{"formula": "Al", "sg": "Fm-3m, No. 225", "case": "atomic chlorine adsorbed on the (111) surface, Cl adsorbed mid-terrace on unreconstructed vicinal (332), coordinated to 2 terrace Al, close-packed B-type steps (triangular microfacet), terrace width 13.1 Å, one Cl per 8.5 Å of step", "xc": "RPBE on rescaled PBEsol geometries", "remark": "not checked against measurements", "energy relative to its best terrace site [eV]": 0.22}
{"formula": "Cu", "sg": "Fm-3m, No. 225", "case": "atomic boron adsorbed on the (111) surface, surface: vicinal (557) (no reconstruction), step: type A (close-packed, square microfacet), terrace width: 12.4 Å, coverage: 1 B per 7.6 Å of step, site: terrace-center fcc, coordination: 3 terrace Cu", "xc": "r²SCAN+rVV10 on rescaled PBEsol geometries", "remark": "not checked against measurements", "energy relative to its best terrace site [eV]": 0.00}